Simulation summary

Task: estimate the HSE06 ΔSCF on r2SCAN geometries result for a Zn atom (neighbours O at 1.82, 1.91 and 1.94 Å; nearest metal Zn at 2.87 Å; 2.49 Å from the defect) at interstitial H (charge +1; as a hydroxyl; nearest metals Zn at 2.4 Å, Zn at 2.5 Å, Zn at 2.5 Å, Zn at 2.6 Å and Ga at 2.8 Å) in amorphous oxide with a metal composition of In:Ga:Zn = 1:3:6 (remark: not checked against measurements; a learned potential made the glass; without the cell's charged background, about 0.2 eV higher per unit of positive charge).
Answer: XPS chemical shift ΔEb of the Zn 2p level relative to its mean in the defect-free film 1.22 eV

Q: What does r2SCAN+rVV10 give for a ferroelectric o-phase (Pca21) Hf₀.₅Zr₀.₅O₂ (001) layer between two grounded Mo (110) contacts (8 cation planes thick, ordered alloy, bcc Mo strained to fit the film, abrupt single-domain model, polarization counted from cubic fluorite, with 1/2 F added for each outermost cation at its top interface, polarized away from the top interface, at the interface that the polarization points toward) (remark: not checked against measurements)?
A: The areal density of Zr(film)–Mo(electrode) contacts is 13.9 per nm², the shortest Zr(film)–Mo(electrode) distance is 2.80 Å and the mean contact distance d(Zr_film–Mo_electrode) is 3.19 Å.

Q: What does r2SCAN give for N on O's site in amorphous In-Ga-Zn oxide (In:Ga:Zn = 5:1:6) (at an O site originally bonded to In at 1.99 Å, In at 2.19 Å, In at 2.20 Å, In at 2.24 Å) (remark: a learned potential made the glass; not checked against measurements, and a related check on crystals missed; one site in one model)?
A: The O vacancy filling energy relative to ½N₂ (q = 0 empty, q = -1 filled, EF at the CBM, negative if exothermic) is 0.88 eV and the O vacancy filling energy relative to ½N₂ (q = +2 empty, q = -1 filled, EF at the CBM, negative if exothermic) is 1.52 eV.

Task: estimate the r2SCAN+rVV10 result for OH adsorbed on silicon (100)-(2×1) terminated with one F per dimer atom (molecularly adsorbed at 0.85 per nm²) (remark: not checked against measurements; at best metastable, as a reacted form is lower in r2SCAN+rVV10; a bond of the surface opens).
Answer: adsorption energy (negative if bound) -3.07 eV

Q: What does r2SCAN+rVV10//rev-vdW-DF2 give for the reaction Mo(acac)3(g) + 9/2 N2H4(g) → Mo(s) + 9 HCN(g) + 6 CO(g) + 15 H2(g) (acac: acetylacetonate) (remark: this method missed its lab check, putting depositions too far uphill)?
A: The ZPE-uncorrected reaction energy (electronic energies only) is 24.32 eV, the reaction free energy at 200 °C with each gas at 1 bar is 3.53 eV, the reaction free energy at 300 °C with each gas at 1 bar is 0.09 eV and the reaction free energy at 400 °C with each gas at 1 bar is -3.39 eV.

Task: estimate the RPA@PBEsol//r2SCAN+rVV10 result for SiMe3(NMe2) adsorbed on hydroxylated monoclinic HfO2(001), with 7.6 bridging OH per nm² (molecularly adsorbed at 0.95 per nm²) (remark: not checked against measurements).
Answer: adsorption energy (negative if bound) -0.70 eV

Q: What does r2SCAN with HSE06 band edges give for Al replacing Ta (Al_Ta) in orthorhombic Ta₃N₅ (8f position, CN = 6 (N), average neighbour distance 2.09 Å)?
A: The ε(2+/2-) − Ev is 0.97 eV and the Ec − ε(2+/2-) is 1.30 eV.

Task: estimate the r2SCAN result for the Ru(0001)/bcc Ta(110) CSL heterointerface containing P (most stable site, one solute atom per 0.76 nm², matched at 6:5 surface cells, rotated by 19.5°, Ta strained by 0.2% and -1.8%) (remark: an idealized interface, with no sites tried inside the Ta).
Answer: d_min(P-Ru) at the P solute 2.37 Å, d_min(P-Ta) at the P solute 2.49 Å, q_Bader of the P solute -0.49 e and Voronoi volume of the P solute 13.2 Å^3